Calculated properties

According to r2SCAN meta-GGA, orthorhombic HfNbTa$_{14}$ (Cmmm, orthorhombic) has an elastic constant (C11) of 254 GPa, an elastic constant (C12) of 164 GPa, an elastic constant (C13) of 162 GPa, an elastic constant (C22) of 274 GPa, an elastic constant (C23) of 139 GPa and an elastic constant (C33) of 276 GPa.
According to r2SCAN meta-GGA, tetragonal In$_2$Ir$_5$Sn$_5$ (I4mm, tetragonal) has a plasma frequency of 2.64 eV, a rms Fermi velocity of 3.00 ×10⁵ m/s, a resistivity times mean free path of 24.1 ×10⁻¹⁶ Ω m², a lowest plasma frequency of 2.57 eV, a highest plasma frequency of 2.68 eV and a resistivity times mean free path along best axis of 23.9 ×10⁻¹⁶ Ω m².
At the r2SCAN meta-GGA level, orthorhombic Pb$_2$PtRb (Cmcm, orthorhombic) shows a states at Fermi level with spin-orbit coupling of 0.38 per eV per atom.
At the r2SCAN meta-GGA level, AcRh2Al5 (Immm) shows a states at the Fermi level of 0.40 per eV per atom.
According to r2SCAN meta-GGA, BaSr3Bi4O12 (P1) has an electron mass (at 28° from the normal to the bc plane) of 0.29 m_e, an electron mass (at 7° from b) of 0.48 m_e and an electron mass (at 8° from [101]) of 0.54 m_e.
At the r2SCAN meta-GGA level, Gd3LuV4O16 (C222) shows a mean Bader basin volume (Gd) of 13.8 Å³, a mean Bader basin volume (Lu) of 11.6 Å³, a mean Bader basin volume (V) of 7.4 Å³ and a mean Bader basin volume (O) of 15.1 Å³.
At the r2SCAN meta-GGA level, tetragonal Ga$_2$GeSc (P4/mmm, tetragonal) shows an electrons per atom (filled shells, Ge 4s) of 1.4, a band centre from the Fermi level (filled shells, Ge 4s) of -8.33 eV, an electrons per atom (filled shells, Ge 4p) of 2.6 and a band centre from the Fermi level (filled shells, Ge 4p) of -3.68 eV.
At the r2SCAN+rVV10 level, hexagonal Mo$_3$S$_4$Se$_4$W (P-6m2, hexagonal) shows an electron mass (in the ab plane) of 0.43 m_e.
At the r2SCAN+U level, monoclinic K$_2$Ni(SO$_4$)$_2$·6H$_2$O (P2$_1$/c, monoclinic) shows an electron mass (along b) of 25 m_e and an electron mass (along c) of 46 m_e.
According to r2SCAN meta-GGA, monoclinic BiGe$_2$Sc$_6$Se$_3$ (C2/m, monoclinic) has a mean Bader basin volume (Sc) of 11.7 Å³, a mean Bader basin volume (Ge) of 31.5 Å³, a mean Bader basin volume (Bi) of 36.4 Å³ and a mean Bader basin volume (Se) of 31.0 Å³.
At the r2SCAN meta-GGA level, tetragonal HfInNTi$_2$ (P4/mmm, tetragonal) shows a states at the Fermi level per eV per atom of its element (Hf 5d) of 0.49, a states at the Fermi level per eV per atom of its element (Ti 3d) of 0.83, a states at the Fermi level per eV per atom of its element (In 5s) of 0.004, a states at the Fermi level per eV per atom of its element (In 5p) of 0.083 and a states at the Fermi level per eV per atom of its element (N 2p) of 0.063.
According to r2SCAN+rVV10, monoclinic CCaI$_2$N$_2$Yb (Cm, monoclinic) has a field gradient Vzz (Ca) of -1.46 ×10²¹ V/m², a field gradient's asymmetry (Ca) of 0.93, a quadrupole coupling size (Ca) of 1.44 MHz, a highest NQR line (Ca) of 0.280 MHz, a field gradient Vzz (Yb) of 8.84 ×10²¹ V/m² and a field gradient's asymmetry (Yb) of 0.87.
At the r2SCAN meta-GGA level, KGe3TaO9 (P-6c2) shows a mean electron effective mass of 0.62 m_e.
At the r2SCAN+rVV10 level, rhombohedral SrTe$_2$Y (R-3m, rhombohedral) shows a wavelength (dip in reflectance) of 610 nm and a reflectance (dip in reflectance) of 9 %.
At the r2SCAN meta-GGA level, cubic Cl$_{15}$PtZr$_6$ (Im-3m, cubic) shows a mean spins with what they induce (Pt) of 0.05 μB and a mean spins with what they induce (Zr) of 0.12 μB.
At the r2SCAN shifted to the HSE06 gap level, NaCd2PuO6 (R3) shows an onset of direct absorption at 1 per μm of 3.01 eV, a computed onset above band gap of 0.16 eV, an onset of direct absorption at 10 per μm of 3.21 eV, a direct absorption at 589 nm of 0.00 per μm and an efficiency of an ideal solar cell 0.5 μm thick by direct absorption of 4.2 %.
According to r2SCAN meta-GGA, monoclinic O$_4$PdRb$_4$ (C2/m, monoclinic) has a field gradient Vzz (O) of -10.1 ×10²¹ V/m², a field gradient's asymmetry (O) of 0.13, a quadrupole coupling size (O) of 6.27 MHz and a highest NQR line (O) of 1.88 MHz.
At the r2SCAN+rVV10 level, monoclinic CdSeTeZn (Cc, monoclinic) shows an electron mass (at 16° from the normal to the bc plane) of 0.11 m_e, an electron mass (along b) of 0.11 m_e and an electron mass (at 16° from c) of 0.11 m_e.
At the r2SCAN meta-GGA level, tetragonal Hf$_2$NbOZr (P4/mmm, tetragonal) shows a permittivity at 633 nm (ε1) of -3.1 and a permittivity at 633 nm (ε2) of 23.
At the r2SCAN meta-GGA level, LaRu2Si2 (I4/mmm) shows a mean Bader charge (La) of 1.60 e, a mean Bader charge (Ru) of -1.01 e and a mean Bader charge (Si) of 0.21 e.
At the r2SCAN meta-GGA level, URu4B4 (I41/acd) shows a mean Bader basin volume (U) of 17.6 Å³, a mean Bader basin volume (Ru) of 14.1 Å³ and a mean Bader basin volume (B) of 7.7 Å³.
At the r2SCAN meta-GGA level, trigonal Ga$_7$Y$_2$ (P-3m1, trigonal) shows a width of hyperbolic range of 0.00 eV and a mean interband ε2 from 800 to 2500 nm of 62.
At the r2SCAN meta-GGA level, monoclinic C$_3$Ga$_3$Hf$_2$Ti$_4$ (C2/c, monoclinic) shows a mean Bader charge (Hf) of 1.70 e, a mean Bader charge (Ti) of 1.50 e, a mean Bader charge (Ga) of -1.01 e and a mean Bader charge (C) of -2.13 e.
At the r2SCAN+U+rVV10 level, monoclinic Cl$_7$Mo$_3$Se (Cm, monoclinic) shows an electron mass (at 2° from c) of 6.0 m_e and an electron mass (along b) of 12 m_e.
At the r2SCAN+rVV10 level, C9H6O4 (P21/c) shows a hole mass (along a) of 2.5 m_e and a hole mass (along b) of 48 m_e.
At the r2SCAN meta-GGA level, orthorhombic Ir$_2$La$_3$Pd$_2$Si$_4$ (Immm, orthorhombic) (remark: metallic, and in good metals electrons carry most of the heat) shows a bulk over shear modulus of 2.38, a longitudinal sound speed of 4.85 km/s, a transverse sound speed of 2.51 km/s, a mean sound speed of 2.81 km/s, a Debye temperature of 309 K and a minimum lattice thermal conductivity of 0.75 W/(m K).
At the r2SCAN meta-GGA level, tetragonal Au$_3$Ca$_5$ (I4/mcm, tetragonal) shows a unscreened plasma energy of free electrons of 3.03 eV, a least unscreened plasma energy over polarisations of 2.90 eV, a plasmonic quality −ε1/ε2 at 633 nm of 1.1, a sunlight absorbed by an opaque piece of 30 %, a daylight through a 10 nm film of 44 % and a mean interband ε2 from 800 to 2500 nm of 37.
According to r2SCAN+U, rhombohedral Ga$_2$NiO$_6$Sn (R3, rhombohedral) has an energy above hull of 76 meV/atom, a density of 6.61 g/cm³ and a formation energy with spin-orbit coupling of -1.877 eV/atom.
According to r2SCAN meta-GGA, 119Sn Mössbauer spectroscopy of hexagonal Hf$_3$Sn (P6$_3$/mmc, hexagonal) has an isomer shift against CaSnO3 or SnO2 (Sn) of 1.40 mm/s, a quadrupole splitting (Sn) of 0.21 mm/s, a field gradient Vzz (Sn) of -2.50 ×10²¹ V/m² and a field gradient's asymmetry (Sn) of 0.00.
According to r2SCAN meta-GGA, AuCr2S4 (Fd-3m) has a field gradient's asymmetry (S) of 0.00, a quadrupole coupling size (S) of 8.49 MHz and a highest NQR line (S) of 4.24 MHz.
At the r2SCAN meta-GGA level, Rb3KAu2H6 (P-3m1) shows a mean electron effective mass of 1.30 m_e.
According to r2SCAN meta-GGA, rhombohedral O$_{12}$Sb$_5$Y (R-3m, rhombohedral) has a field gradient Vzz (Y) of -1.44 ×10²¹ V/m² and a field gradient's asymmetry (Y) of 0.00.